Calculated properties

When Al at the Σ5 (001) twist GB in fcc Ir (most open Ir substitutional site, solute coverage 1/0.74 nm⁻²) is calculated with r2SCAN meta-GGA (remark: this method missed its lab check), the energy of the segregated solute minus that of the solute on a substitutional site in bulk Ir is -0.04 eV.